DFT results

We ran r²SCAN on Hf₄TiAl₃ [Fmmm, orthorhombic] (+3% isotropic strain within the (001) plane) and found that its longest distance from Ti to its first shell of neighbours is 3.170 Å and its strain normal to the (001) plane is -2.943 %.
We ran r²SCAN on TiNbMoCu [Pmmm, orthorhombic] (+1.5% isotropic strain within the (001) plane) and found that its longest distance from Ti to its first shell of neighbours is 3.282 Å and its strain normal to the (001) plane is -1.384 %.
When TiSOCl₆ [P1̄, triclinic] (under 1 GPa) is calculated with r²SCAN+D3(BJ), the longest distance from Ti to its first shell of neighbours is 2.457 Å and the change in volume is -6.639 %.
When Ti₃Se₄ [C2/m, monoclinic] (under uniaxial strain of -0.75% in the [001] direction) is calculated with GGA-PBEsol, the longest distance from Ti to its first shell of neighbours is 2.703 Å and the mean transverse strain is 0.385 %.
When Zr2TiRh3 [Immm] is calculated with r²SCAN, the longest distance from Ti to its first shell of neighbours is 2.693 Å.
When Ti5Co2 [C2/c] (at 10 GPa) is calculated with r²SCAN (remark: doubtful: the cell's symmetry or starting geometry may have kept it from a lower structure), the longest distance from Ti to its first shell of neighbours is 2.986 Å and the change in volume is -7.133 %.
We ran r²SCAN on Ti₇W₅ [Cmmm, orthorhombic] (+3% isotropic strain within the (001) plane) and found that its longest distance from Ti to its first shell of neighbours is 3.655 Å and its strain normal to the (001) plane is -2.908 %.
We ran rev-vdW-DF2 on VTiNbS₆ [Cm, monoclinic] (under uniaxial strain of -0.75% in the [010] direction) and found that its longest distance from Ti to its first shell of neighbours is 2.484 Å and its mean transverse strain is 0.180 %.
When Ti₃Ni₄Ge₄ [Immm, orthorhombic] is calculated with r²SCAN, the longest distance from Ti to its first shell of neighbours is 2.774 Å.
We ran r²SCAN on Ti₂CuAl [Pmmm, orthorhombic] (under 8 GPa) and found that its longest distance from Ti to its first shell of neighbours is 2.811 Å and its change in volume is -5.446 %.
We ran r²SCAN on Ti2Mo2CN [Imm2] (-4.5% biaxial strain in the (100) plane) and found that its longest distance from Ti to its first shell of neighbours is 2.175 Å and its strain normal to the (100) plane is 4.054 %.
We ran r²SCAN+D3(BJ) on TiPtTe₄ [P2/m, monoclinic] (under 6 GPa) and found that its longest distance from Ti to its first shell of neighbours is 2.735 Å and its change in volume is -10.56 %.
When Hf2TiTe6 [C2/m] (-1% biaxial strain in the (100) plane) is calculated with r²SCAN+D3(BJ), the longest distance from Ti to its first shell of neighbours is 2.797 Å and the strain normal to the (100) plane is 0.880 %.
We ran r²SCAN on TiNbMo₅ [Fmm2, orthorhombic] (under uniaxial strain of +0.5% in the [010] direction) and found that its longest distance from Ti to its first shell of neighbours is 3.300 Å and its mean transverse strain is -0.159 %.
When Ti₂VTe₄ [P1̄, triclinic] is calculated with GGA-PBEsol, the longest distance from Ti to its first shell of neighbours is 2.894 Å.
When TiIrSi [Pnma, orthorhombic] is calculated with r²SCAN, the longest distance from Ti to its first shell of neighbours is 2.911 Å.
When TiPdAu₆ [C2/m, monoclinic] (under uniaxial strain of -2% in the [100] direction) is calculated with r²SCAN, the longest distance from Ti to its first shell of neighbours is 2.923 Å and the mean transverse strain is 0.899 %.
When HfTi7O16 [P1] is calculated with r²SCAN, the longest distance from Ti to its first shell of neighbours is 2.105 Å.
When Zr₂TiPtS₈ [P2/m, monoclinic] (under uniaxial strain of +2.4% in the [010] direction) is calculated with HSE06+D3, the longest distance from Ti to its first shell of neighbours is 2.467 Å and the mean transverse strain is -0.474 %.
We ran r²SCAN+D3(BJ) on Zr₂SnTiTe₈ [C2/m, monoclinic] (+3% isotropic strain within the (001) plane) and found that its longest distance from Ti to its first shell of neighbours is 2.859 Å and its strain normal to the (001) plane is -2.919 %.